rMS-RPBEl gives the (100) Sr2GeAsSb surface [#2] (d_slab = 13.5 Å) an ionization potential of 3.41 eV.
DFT-r2SCAN predicts that Ca3STe2 [#164] has a calculated E_gap of 1.82 eV.
DFT-PBEsol gives Ti3Co3RuAl [#20] an enthalpy of mixing ΔH_mix from the I4/mmm end members Ti3Ru4Al and Ti3Co4Al of 8.843 meV atom⁻¹, a VRH Poisson's ratio of 0.315, a polycrystalline P-wave velocity of 6.318 km/s, a v_t (polycrystal) of 3.286 km/s and a θ_D from elastic constants of 467.9 K.
DFT-HSE06 gives Al substituting for Ge (4-fold site) in La2AgZn4Ge3 [C222] (1 in 9) a near-Fermi-level density of states (DOS, window half-width ≈ 0.4 eV) of 0.240 states/eV per atom.